DFT results

Q: What does DFT (r2SCAN) give for Ba2BiAlO6 [P63mc, #186]?
A: The mass density is 7.30 g/cm³, the energy relative to competing phases is 33 meV per atom and the cohesive energy per atom is 5.14 eV per atom.

Q: What does DFT (r2SCAN) give for Y17Zr2N21 [C2/m]?
A: The mass density is 5.86 g/cm³, the energy relative to competing phases is 80 meV per atom, the cohesive energy per atom is 6.35 eV per atom and the DOS at the Fermi level is 0.04 per eV per atom.

Task: estimate the r2SCANh result for Hf15Ti7WMoO48 [Cmm2, #35].
Answer: mass density 7.95 g/cm³

Task: estimate the r2SCAN+rVV10 result for CsMgF3 [Pm-3m, #221].
Answer: mass density 4.92 g/cm³, energy relative to competing phases 41 meV per atom and cohesive energy per atom 4.56 eV per atom

Q: What does r2SCAN+rVV10 give for Ca6Ni2Zn3As6 [P-62m, #189]?
A: The mass density is 4.61 g/cm³, the energy relative to competing phases is 131 meV per atom, the cohesive energy per atom is 3.64 eV per atom and the DOS at the Fermi level is 0.34 per eV per atom.

Task: estimate the r2SCAN+rVV10 result for VS2 [P63/mmc, #194].
Answer: mass density 3.65 g/cm³, energy relative to competing phases 22 meV per atom, cohesive energy per atom 4.74 eV per atom and DOS at the Fermi level 0.24 per eV per atom

Q: What does DFT (r2SCAN) give for TaMo [Pm-3m]?
A: The mass density is 13.84 g/cm³, the energy relative to competing phases is -7 meV per atom, the cohesive energy per atom is 6.96 eV per atom and the DOS at the Fermi level is 0.58 per eV per atom.

Q: What does r2SCAN+rVV10 give for Li3ScO3 [R-3, #148]?
A: The mass density is 2.85 g/cm³, the energy relative to competing phases is 50 meV per atom and the cohesive energy per atom is 5.21 eV per atom.